{"compound": "TmHfN2", "space_group": "#166", "method": "DFT-r2SCAN", "rigidity modulus [GPa]": 177, "modulus of elasticity in tension [GPa]": 424}
{"compound": "In4As3P", "space_group": "P-43m", "method": "r2SCAN+rVV10", "rigidity modulus [GPa]": 30, "modulus of elasticity in tension [GPa]": 77}
{"compound": "Pt2In3", "space_group": "#164", "method": "DFT-r2SCAN", "rigidity modulus [GPa]": 32, "modulus of elasticity in tension [GPa]": 89}
{"compound": "KTa7Nb2C9", "space_group": "#123", "method": "DFT-r2SCAN", "rigidity modulus [GPa]": 95, "modulus of elasticity in tension [GPa]": 245}
{"compound": "Ti3Os2SnO", "space_group": "#227", "method": "DFT-r2SCAN", "rigidity modulus [GPa]": 89, "modulus of elasticity in tension [GPa]": 235}
{"compound": "KLiTa4Te3", "space_group": "#63", "method": "DFT-r2SCAN", "rigidity modulus [GPa]": 19, "modulus of elasticity in tension [GPa]": 50}
{"compound": "GdHO", "space_group": "#62", "method": "DFT-r2SCAN", "rigidity modulus [GPa]": 67, "modulus of elasticity in tension [GPa]": 168}
{"compound": "NaCaHO", "space_group": "P21/m", "method": "r2SCAN+rVV10", "rigidity modulus [GPa]": 44, "modulus of elasticity in tension [GPa]": 105}
{"compound": "TiNi6Pt4ZnAl8", "space_group": "#139", "method": "DFT-PBEsol", "rigidity modulus [GPa]": 77, "modulus of elasticity in tension [GPa]": 204}
{"compound": "La4Pt2ThTe8", "space_group": "I-4", "method": "r2SCAN+rVV10", "rigidity modulus [GPa]": 27, "modulus of elasticity in tension [GPa]": 70}
{"compound": "Ca(N3)2", "space_group": "Fddd", "method": "DFT-r2SCAN", "rigidity modulus [GPa]": 26, "modulus of elasticity in tension [GPa]": 67}
{"compound": "Mg16Ge16AsN31", "space_group": "#1", "method": "DFT-r2SCAN", "rigidity modulus [GPa]": 87, "modulus of elasticity in tension [GPa]": 221}